Computed values

rev-vdW-DF2 gives SiH3N(CH3)2 adsorbed on Si-terminated CoSi2(111) precovered with 3.4 acac per nm² (1.49 nm² cell, acac: acetylacetonate) (remark: the surface itself rearranges; the layer rearranges into a lower form than its reference; an adsorbed state may be short-lived; it may split as it lands; the layer has a lower arrangement that the search missed) an intra-adsorbate C–N bond length of 1.46 Å, an intra-adsorbate N–Si bond length of 1.73 Å and a longest Si–H bond in the adsorbed species of 1.50 Å.